Q: What does r2SCAN give for a Ga atom (neighbours O at 1.83, 1.86, 1.87 and 1.93 Å; nearest metal Zn at 2.96 Å; 3.72 Å from the defect) at an O vacancy (charge +2; the missing O was bonded to 1 In and 2 Ga; nearest metals Ga at 1.9 Å, Ga at 2.0 Å, In at 2.6 Å, In at 3.0 Å and Zn at 3.5 Å) in amorphous InGaZnO4 of low density (5.24 g/cm³) (remark: such values missed their lab check; a learned potential made the glass)?
A: The ⁷¹Ga quadrupole coupling constant (C_Q) is 19.3 MHz and the quadrupolar asymmetry parameter ηQ is 0.83.